{"formula": "Al8GaInN4P6", "sg": "#8", "xc": "MACE-MPA-0 (machine-learned potential)", "volume per atom [Å^3/atom]": 17}
{"formula": "bismuth selenide iodide", "sg": "#11", "case": "isolated sheet, 1-layer slab", "xc": "r²SCAN+D3(BJ)", "ΔHf [eV per atom]": -0.5}
{"formula": "C2SeY2", "sg": "#2", "xc": "r²SCAN-L", "D(E) averaged from about 0.4 eV below to about 0.4 eV above EF [states/eV per atom]": 0.302}
{"formula": "thortveitite (Sc2Si2O7)", "sg": "C2/m", "case": "Cr substituting for Si, 1 in 8", "xc": "PBEsol", "ΔE_sub [eV]": 3.6}
{"formula": "Cd3OS2", "sg": "#9", "xc": "MACE-MPA-0 (machine-learned potential)", "speed of sound (shear waves, polycrystal) [km s⁻¹]": 1.867, "Debye temperature (elastic) [K]": 221.7}
{"formula": "Sr2SnSe4", "sg": "Ama2", "case": "Bi substituting for Se (4-fold site), 1 in 16", "xc": "WC", "net spin magnetic moment per cell [μ_B]": 1, "maximum local spin moment [μ_B]": 0.487}
{"formula": "Cl4FTiTl2", "sg": "#123", "case": "Se_Cl defect, 1 in every 16 substituted", "xc": "r2SCAN", "ΔE_sub [eV]": 1.5}
{"formula": "Ba3P4Zn2", "sg": "#12", "xc": "HSE06", "theoretical electronic band gap [eV]": 0.2}
{"formula": "Cd4Hg2S5Se", "sg": "#156", "case": "neutral Ne_i defect, relative to the pure elements, supercell of 36 atoms", "xc": "PBEsol", "formation energy E_f [eV]": 0.7}
{"formula": "CsCl-type RuV", "xc": "r2SCAN", "D(E) averaged from about 0.4 eV below to about 0.4 eV above EF [states/eV per atom]": 1.547}
{"formula": "BCaRu", "sg": "#129", "xc": "HISS", "theoretical electronic band gap [eV]": 0.0}
{"formula": "delafossite copper(I) gallium oxide", "sg": "#166", "case": "Re_Ga defect, Re doping level: 25%", "xc": "LDA", "net spin magnetic moment per cell [μ_B]": 2.013, "maximum local spin moment [μ_B]": 1.645}
{"formula": "Ge2LaLi", "sg": "#62", "case": "As_Ge defect (4-fold site), 1 in every 16 substituted", "xc": "HISS", "D(E) averaged from about 0.4 eV below to about 0.4 eV above EF [states/eV per atom]": 0.218}
{"formula": "CoGePt (11-20) surface", "sg": "#156", "case": "4.0-Å-thick slab", "xc": "HSE12s", "theoretical electronic band gap [eV]": 0.0}
{"formula": "ScTa4V7", "sg": "#10", "case": "two widely spaced dopants", "xc": "r2SCAN", "shortest Sc–Sc distance [Å]": 4.951}
{"formula": "MgHgS2", "sg": "Pna21", "case": "(010) surface, 4.1 Å film", "xc": "HSE06", "ionization potential [eV]": 6.8}
{"formula": "cerium monoxide (001) surface", "sg": "#225", "case": "12.3-Å-thick slab", "xc": "GAM", "D(E) averaged from about 0.2 eV below to about 0.2 eV above EF [states/eV per atom]": 5.020}
{"formula": "CdS6Se2Zn7", "sg": "#8", "case": "I_S defect (site 1 of 6), 1 in every 12 substituted", "xc": "r2SCAN", "remark": "doubtful: the cell, or its vacuum, may be too small for this result", "average distance from the dopant site to its 4 nearest neighbors [Å]": 2.905}
{"formula": "Ca2IrRh3", "sg": "R-3m", "xc": "LDA", "D(E) averaged from about 0.4 eV below to about 0.4 eV above EF [states/eV per atom]": 1.118}
{"formula": "V3CrPt4", "sg": "I4/mmm", "xc": "PBEsol", "remark": "doubtful", "ΔHf [eV per atom]": -0.5}
{"formula": "Bi4GeSnTe8", "sg": "#10", "case": "isolated sheet, 1-layer slab", "xc": "r2SCAN", "theoretical minimum direct band gap [eV]": 1.089}
{"formula": "S4Se4Sn3W", "sg": "#160", "case": "Cl_S defect (next to 3 Sn), 1 in every 8 substituted", "xc": "LDA+SOC", "remark": "doubtful: the average over energy may be far from the value at the Fermi level itself, and can even change the other way", "D(E) averaged from about 0.4 eV below to about 0.4 eV above EF [states/eV per atom]": 0.369}
{"formula": "Ga3PSb2", "sg": "#156", "case": "neutral Vac_P defect, relative to the pure elements, supercell of 24 atoms", "xc": "PBEsol", "formation energy E_f [eV]": 2.2}
{"formula": "Hg2Sb12Se7Te14", "sg": "P1", "case": "close pair", "xc": "PBEsol+D3(BJ)", "theoretical largest energy gap near the Fermi level [eV]": 0.410, "theoretical energy gap between occupied and unoccupied states [eV]": 0.000}
{"formula": "Nb2PdSi2", "sg": "P4/mbm", "case": "(100) surface, 9.6 Å film", "xc": "HSE06", "theoretical electronic band gap [eV]": 0.0}
{"formula": "AsHLi2Sr", "sg": "#63", "xc": "HSE06", "a [Å]": 4.229, "unit cell dimension b [Å]": 11.11, "unit cell dimension c [Å]": 7.304, "volumetric mass density [g/cm^3]": 3.435, "average nearest-neighbor distance ⟨dNN⟩ [Å]": 2.233, "minimum atomic pair distance r_min [Å]": 1.900}
{"formula": "SnHgS2", "sg": "P-1", "xc": "LDA", "remark": "doubtful: it includes the strain energy of another functional's geometry", "ΔHf [eV per atom]": -0.3}
{"formula": "ordered Sn0.5Si0.5O2", "sg": "#173", "xc": "PBEsol+D3(BJ)", "hole effective mass (harmonic mean over directions) [mₑ]": 2.560}
{"formula": "IrPZr", "sg": "#189", "xc": "HSE06", "remark": "doubtful: it includes the strain energy of another functional's geometry", "ΔHf [eV per atom]": -1.3}
{"formula": "B2Fe2Hf", "sg": "#139", "xc": "r2SCAN", "a [Å]": 3.367, "unit cell dimension c [Å]": 9.166}
{"formula": "Co3Mo3Nb", "sg": "#187", "xc": "LDA", "theoretical electronic band gap [eV]": 0.0}
{"formula": "GeRuTa (11-20) surface", "sg": "#187", "case": "4.3-Å-thick slab", "xc": "GAM", "workfunction [eV]": 4.3}